First-principles data

- (1 1 0)-oriented cubic RbKMnF6 surface [F-43m, no. 216], film thickness 11.8 Å: HSE06 VBM depth below vacuum 9.67 eV
- (1 0 0)-oriented tetragonal Fe2TlSe2 surface [I4/mmm, no. 139], film thickness 7.2 Å: PBEsol mean distance to the closest neighbouring atom 2.512 Å, slab thickness d between the centres of the outermost atoms 5.836 Å, closest atom–atom distance 2.307 Å
- trigonal Y2Tl2SSe3 [P3m1, no. 156], V_S⁰ defect, 32-atom supercell, referenced to the pure elements: r2SCAN defect formation energy 4.51 eV
- orthorhombic BaInSb [Pnma, no. 62], Si_Sb defect, on 1 of 8 sublattice sites: optB86b-vdW (remark: doubtful: it includes the strain energy of another functional's geometry) energy of substitution 1.26 eV
- (1 0 0)-oriented tetragonal Hf2Cu2Ga surface [P4/mbm, no. 127], film thickness 13.0 Å: HSE06 density of states within about 0.2 eV of the Fermi energy 0.446 states/eV per atom
- SrCu2SnSb2 [P-3m1], neutral Sb vacancy, 24-atom cell: PBEsol density of states within about 0.4 eV of the Fermi energy 0.376 states/eV per atom
- tetragonal PdAuIn4 [P4/mmm, no. 123], B_i⁰ defect, calculated in a cell of 24 atoms: HSE06 density of states within about 0.4 eV of the Fermi energy 0.279 states/eV per atom
- monoclinic Hf2TaS5Te [Cm, no. 8], two-dimensional crystal, 2-layer: r2SCAN+D3(BJ) mean distance to the closest neighbouring atom 2.534 Å, thickness between the outermost atoms 9.631 Å, mean layer spacing 6.198 Å
- rhombohedral Zn2SeTe [R3m, no. 160], V_Te⁰ defect (site 1 of 4), 48-atom supercell, referenced to the pure elements: PBEsol defect formation energy 3.04 eV
- hexagonal NiZn2Al6 [P-62m, no. 189]: PBEsol bulk elastic modulus 90 GPa
- trigonal Y3Rh2AuZn3 [P31m, no. 157], V_Zn⁰ defect, 27-atom supercell, referenced to the pure elements: PBEsol defect formation energy 1.47 eV
- Ni13Cu3 [Amm2]: LDA density of states within about 0.4 eV of the Fermi energy 1.495 states/eV per atom, electron spin polarization in an energy window around EF -52.94 %, largest atomic spin magnetic moment 0.560 μ_B